Task: estimate the r2SCAN+rVV10 result for P63/mmc Re(10-11) on R-3m RbLaO2(10-14), fit 2 (remark: this method failed a lab check: work of separation).
Answer: work of separation W_sep 1.47 J m-2

Q: What does r2SCAN+rVV10 give for a film of germanium telluride (100) (Fm-3m) on strontium titanate (100) (Pm-3m)?
A: The work of separation W_sep is 0.662 J m-2, the minimum interfacial distance is 1.81 Å and the interface dipole is 2.13 eV.

Q: What does r2SCAN+rVV10 with HSE06 band edges give for the HgCdTe2(100) (P-4m2) [zincblende (110)]/SrN2O6(110) (Pa-3) interface?
A: The hole barrier from HgCdTe2 into SrN2O6 is 4.04 eV and the electron barrier from SrN2O6 into HgCdTe2 is -1.31 eV.

Q: What does r2SCAN+rVV10 with HSE06 band edges give for a rhodium(111) (Fm-3m)/magnesium antimonate (101) (P42/mnm) stack (remark: this method failed a lab check: a barrier's change between two metals on one substrate)?
A: The Schottky barrier Φ_n is 0.549 eV and the Schottky barrier Φ_p is 2.72 eV.

Q: What does r2SCAN+rVV10 with HSE06 band edges give for a zirconium trialuminide (001) (I4/mmm)/beryllium aluminate (010) (Pnma) stack (remark: this method failed a lab check: a barrier's change between two metals on one substrate)?
A: The Schottky barrier Φ_n is 3.06 eV and the Schottky barrier Φ_p is 5.35 eV.

Q: What does r2SCAN+rVV10 give for I4/m Ti4O5(100) on P-3m1 BaMg2P2(10-11) (remark: this method failed a lab check: work of separation)?
A: The work of separation W_sep is 1.09 J m-2.

Task: estimate the r2SCAN+rVV10 with HSE06 band edges result for the Mg3NF3(100) (Pm-3m)/Ca4Bi2O(001) (I4/mmm) interface.
Answer: hole barrier from Mg3NF3 into Ca4Bi2O -3.24 eV and electron barrier from Ca4Bi2O into Mg3NF3 1.32 eV

Task: estimate the r2SCAN+rVV10 result for a film of tungsten disulfide (0001) (P63/mmc) on Sr3Ti2O7(001) (I4/mmm), lattice match 2.
Answer: work of separation W_sep 0.440 J m-2, minimum interfacial distance 3.17 Å and interface dipole 0.521 eV

Q: What does r2SCAN+rVV10 with HSE06 band edges give for 1L-phosphorene/1L-tin disulfide (remark: unreliable, as it has next to no gap; this method failed a lab check: barrier for holes)?
A: The hole barrier from SnS2 into phosphorene is -1.84 eV.

Task: estimate the r2SCAN+rVV10 with HSE06 band edges result for the MgB9N(01-15) (R-3m)/copper indium sulfide (103) (I-42d) interface.
Answer: hole barrier from MgB9N into CuInS2 0.442 eV and electron barrier from CuInS2 into MgB9N 1.61 eV

Task: estimate the r2SCAN result for the (111) surface of Ca3Hg (space group Pnma).
Answer: surface energy γ 0.58 J m-2

Task: estimate the r2SCAN result for Nb2Mo (211) (space group I4/mmm, tetragonal).
Answer: surface energy γ 2.82 J m-2

Q: What does r2SCAN+rVV10 with HSE06 band edges give for the indium monoselenide monolayer/ruthenium aluminide (110) interface (remark: the sheet didn't stay whole; this method failed a lab check: a barrier's change between two contacts, against spectra)?
A: The Schottky barrier Φ_n is 0.963 eV and the Schottky barrier Φ_p is 1.45 eV.

Task: estimate the r2SCAN+rVV10 with HSE06 band edges result for a holmium arsenide (100) (Fm-3m)/Ba5Sb4(100) (Cmce) stack (remark: this method failed a lab check: a barrier's change between two metals on one substrate; 4f levels left out).
Answer: Schottky barrier Φ_n 0.0852 eV and Schottky barrier Φ_p 0.629 eV

Q: What does r2SCAN+rVV10 with HSE06 band edges give for Ibam SiSe2(010) on Pm-3m RbMnF3(100)?
A: The hole barrier from SiSe2 into RbMnF3 is -0.650 eV and the electron barrier from RbMnF3 into SiSe2 is -3.48 eV.

Task: estimate the r2SCAN+rVV10 with HSE06 band edges result for the lanthanum niobate (010) (C2/c)/Lu2WO6(100) (P2/c) interface.
Answer: hole barrier from LaNbO4 into Lu2WO6 0.210 eV and electron barrier from Lu2WO6 into LaNbO4 0.729 eV